the gas-phase abstraction BBr3 + CH3 → BBr2 + CH3Br was studied in transition-state theory with Eckart tunneling on CCSD(T)//ωB97X-D3(BJ) (remark: this method's rates of abstraction were about tenfold off measurements; its basis overbinds saddles with such heavy atoms, so the barrier is probably too low), where its log10(k∞/cm³ molecule⁻¹ s⁻¹) at 100 °C equals -29.2, its log10(k∞/cm³ molecule⁻¹ s⁻¹) at 200 °C equals -25.7, its log10(k∞/cm³ molecule⁻¹ s⁻¹) at 300 °C equals -23.5 and its log10(k∞/cm³ molecule⁻¹ s⁻¹) at 400 °C equals -21.9.

Within transition-state theory with Eckart tunneling on r²SCAN-D4//ωB97X-D3(BJ), the gas-phase oxidative addition RhCp(CO) + CH3OH → RhH(CH3O)Cp(CO) (remark: the same calculation in ωB97M-V missed its lab check on rates; may be far slower at low pressure) is found to have a log10(k∞/cm³ molecule⁻¹ s⁻¹) at 100 °C of -11.7, a log10(k∞/cm³ molecule⁻¹ s⁻¹) at 200 °C of -12.4, a log10(k∞/cm³ molecule⁻¹ s⁻¹) at 300 °C of -12.8 and a log10(k∞/cm³ molecule⁻¹ s⁻¹) at 400 °C of -13.0.

the gas-phase protolysis SiH2Cl2 + HCl → SiHCl3 + H2 was studied in transition-state theory with Eckart tunneling on CCSD(T)//ωB97X-D3(BJ) (remark: the same calculation in ωB97M-V missed its lab check on rates), where its log10(k∞/cm³ molecule⁻¹ s⁻¹) at 100 °C equals -36.0, its log10(k∞/cm³ molecule⁻¹ s⁻¹) at 200 °C equals -31.0, its log10(k∞/cm³ molecule⁻¹ s⁻¹) at 300 °C equals -27.8 and its log10(k∞/cm³ molecule⁻¹ s⁻¹) at 400 °C equals -25.5.

Within transition-state theory with Eckart tunneling on CCSD(T)//ωB97X-D3(BJ), the homogeneous gas-phase protolytic reaction between SiHCl3 and CH3OH producing SiHCl2OCH3 and HCl (remark: the same calculation in ωB97M-V missed its lab check on rates) is found to have a log10(k∞/cm³ molecule⁻¹ s⁻¹) at 100 °C of -22.3, a log10(k∞/cm³ molecule⁻¹ s⁻¹) at 200 °C of -20.6, a log10(k∞/cm³ molecule⁻¹ s⁻¹) at 300 °C of -19.5 and a log10(k∞/cm³ molecule⁻¹ s⁻¹) at 400 °C of -18.7.

the bimolecular gas-phase addition step HI + WOF4 → W(OH)F4I was studied in transition-state theory with Eckart tunneling on r²SCAN-D4//ωB97X-D3(BJ) (remark: not checked against measurements; may be far slower at low pressure), where its log10(k∞/cm³ molecule⁻¹ s⁻¹) at 100 °C equals -23.8, its log10(k∞/cm³ molecule⁻¹ s⁻¹) at 200 °C equals -21.6, its log10(k∞/cm³ molecule⁻¹ s⁻¹) at 300 °C equals -20.1 and its log10(k∞/cm³ molecule⁻¹ s⁻¹) at 400 °C equals -19.0.

Within transition-state theory with Eckart tunneling on r²SCAN-D4//ωB97X-D3(BJ), the gas-phase reaction CH3CH2OH + SiH(NH2)3 → H2 + Si(NH2)3(OCH2CH3) (second reactant: a molecular model of a hydride on nitride; surface modeled: silicon nitride) (remark: not checked against measurements) is found to have a log10(k∞/cm³ molecule⁻¹ s⁻¹) at 100 °C of -27.9, a log10(k∞/cm³ molecule⁻¹ s⁻¹) at 200 °C of -25.3, a log10(k∞/cm³ molecule⁻¹ s⁻¹) at 300 °C of -23.6 and a log10(k∞/cm³ molecule⁻¹ s⁻¹) at 400 °C of -22.3.

Within transition-state theory with Eckart tunneling on PBE0-D3(BJ)//ωB97X-D3(BJ), the gas-phase protolysis Ru(dmpd)2 + HCOOH → Ru(HCOO)(dmpd) + Hdmpd (Hdmpd: 2,4-dimethyl-1,3-pentadiene, dmpd: 2,4-dimethylpentadienyl) (remark: the same calculation in ωB97M-V missed its lab check on rates; part of the path wasn't followed, so the barrier may be higher) is found to have a log10(k∞/cm³ molecule⁻¹ s⁻¹) at 100 °C of -20.3, a log10(k∞/cm³ molecule⁻¹ s⁻¹) at 200 °C of -19.1, a log10(k∞/cm³ molecule⁻¹ s⁻¹) at 300 °C of -18.4 and a log10(k∞/cm³ molecule⁻¹ s⁻¹) at 400 °C of -17.8.

Within transition-state theory with Eckart tunneling on PBE0-D3(BJ)//ωB97X-D3(BJ), the gas-phase reaction WCl5 + Si(OH)(OSiH3)3 → W(OH)Cl4 + SiCl(OSiH3)3 (second reactant: a molecular model of a lone silanol; surface modeled: silica) (remark: not checked against measurements; strong spin-orbit coupling is left out) is found to have a log10(k∞/cm³ molecule⁻¹ s⁻¹) at 100 °C of -21.6, a log10(k∞/cm³ molecule⁻¹ s⁻¹) at 200 °C of -20.7, a log10(k∞/cm³ molecule⁻¹ s⁻¹) at 300 °C of -20.1 and a log10(k∞/cm³ molecule⁻¹ s⁻¹) at 400 °C of -19.6.

the gas-phase ligand exchange SiF4 + Zn(C2H5)2 → SiF3CH2CH3 + Zn(C2H5)F was studied in transition-state theory with Eckart tunneling on PBE0-D3(BJ)//ωB97X-D3(BJ) (remark: not checked against measurements), where its log10(k∞/cm³ molecule⁻¹ s⁻¹) at 100 °C equals -25.9, its log10(k∞/cm³ molecule⁻¹ s⁻¹) at 200 °C equals -23.5, its log10(k∞/cm³ molecule⁻¹ s⁻¹) at 300 °C equals -22.0 and its log10(k∞/cm³ molecule⁻¹ s⁻¹) at 400 °C equals -20.9.

Within transition-state theory with Eckart tunneling on PW6B95-D3(BJ)//ωB97X-D3(BJ) (ωB97X-V for some structures), the bimolecular gas-phase addition step NH3 + WOF4 → W(NH2)(OH)F4 (remark: not checked against measurements; may be far slower at low pressure) is found to have a log10(k∞/cm³ molecule⁻¹ s⁻¹) at 100 °C of -28.5, a log10(k∞/cm³ molecule⁻¹ s⁻¹) at 200 °C of -25.2, a log10(k∞/cm³ molecule⁻¹ s⁻¹) at 300 °C of -23.1 and a log10(k∞/cm³ molecule⁻¹ s⁻¹) at 400 °C of -21.6.

the homogeneous gas-phase protolytic reaction between TiBr4 and CH3OH producing Ti(CH3O)Br3 and HBr was studied in transition-state theory with Eckart tunneling on ωB97M-V//ωB97X-D3(BJ) (remark: this method missed its lab check on rates), where its log10(k∞/cm³ molecule⁻¹ s⁻¹) at 100 °C equals -16.9, its log10(k∞/cm³ molecule⁻¹ s⁻¹) at 200 °C equals -16.2, its log10(k∞/cm³ molecule⁻¹ s⁻¹) at 300 °C equals -15.7 and its log10(k∞/cm³ molecule⁻¹ s⁻¹) at 400 °C equals -15.3.

the gas-phase protolysis Al(CH3)3 + CH3OH → Al(CH3O)(CH3)2 + CH4 was studied in transition-state theory with Eckart tunneling on r²SCAN-D4//ωB97X-D3(BJ) (remark: the same calculation in ωB97M-V missed its lab check on rates; overstated, as the saddle lies below the reactants), where its log10(k∞/cm³ molecule⁻¹ s⁻¹) at 100 °C equals -9.6, its log10(k∞/cm³ molecule⁻¹ s⁻¹) at 200 °C equals -10.2, its log10(k∞/cm³ molecule⁻¹ s⁻¹) at 300 °C equals -10.7 and its log10(k∞/cm³ molecule⁻¹ s⁻¹) at 400 °C equals -11.1.

Within transition-state theory with Eckart tunneling on CCSD(T)//ωB97X-D3(BJ), the silylation channel of the gas-phase TaCl5 + SiH4 reaction leading to Ta(SiH3)Cl4 + HCl (remark: not checked against measurements; its basis overbinds saddles with such heavy atoms, so the barrier is probably too low) is found to have a log10(k∞/cm³ molecule⁻¹ s⁻¹) at 100 °C of -33.5, a log10(k∞/cm³ molecule⁻¹ s⁻¹) at 200 °C of -29.0, a log10(k∞/cm³ molecule⁻¹ s⁻¹) at 300 °C of -26.0 and a log10(k∞/cm³ molecule⁻¹ s⁻¹) at 400 °C of -23.9.

Within transition-state theory with Eckart tunneling on PBE0-D3(BJ)//ωB97X-D3(BJ), the gas-phase oxidative addition Mo(CH2CHCH2)Cp(CO) + SiH2Cl2 → Mo(CH2CHCH2)(SiH2Cl)CpCl(CO) (remark: the same calculation in ωB97M-V missed its lab check on rates; part of the path wasn't followed, so the barrier may be higher; overstated, as the saddle lies below the reactants; may be far slower at low pressure) is found to have a log10(k∞/cm³ molecule⁻¹ s⁻¹) at 100 °C of -12.3, a log10(k∞/cm³ molecule⁻¹ s⁻¹) at 200 °C of -13.1, a log10(k∞/cm³ molecule⁻¹ s⁻¹) at 300 °C of -13.6 and a log10(k∞/cm³ molecule⁻¹ s⁻¹) at 400 °C of -14.0.

the gas-phase reaction Hf(CH3O)3Cp + Si(NH2)4 → Hf(CH3O)3(NH2) + Si(NH2)3(cyclo[CHCHCHCHCH]) (second reactant: a molecular model of an amino group; surface modeled: silicon nitride) was studied in transition-state theory with Eckart tunneling on ωB97M-V//ωB97X-D3(BJ) (remark: not checked against measurements; another of the model's groups binds in the highest saddle, which may lie too low), where its log10(k∞/cm³ molecule⁻¹ s⁻¹) at 100 °C equals -29.5, its log10(k∞/cm³ molecule⁻¹ s⁻¹) at 200 °C equals -26.9, its log10(k∞/cm³ molecule⁻¹ s⁻¹) at 300 °C equals -25.1 and its log10(k∞/cm³ molecule⁻¹ s⁻¹) at 400 °C equals -23.9.

the gas-phase oxidative addition Pt(acac)2 + HCl → PtH(acac)2Cl (acac: acetylacetonate) was studied in transition-state theory with Eckart tunneling on ωB97M-V//ωB97X-D3(BJ) (remark: this method missed its lab check on rates; a far lower saddle may exist; may be far slower at low pressure), where its log10(k∞/cm³ molecule⁻¹ s⁻¹) at 100 °C equals -52.8, its log10(k∞/cm³ molecule⁻¹ s⁻¹) at 200 °C equals -44.3, its log10(k∞/cm³ molecule⁻¹ s⁻¹) at 300 °C equals -38.7 and its log10(k∞/cm³ molecule⁻¹ s⁻¹) at 400 °C equals -34.8.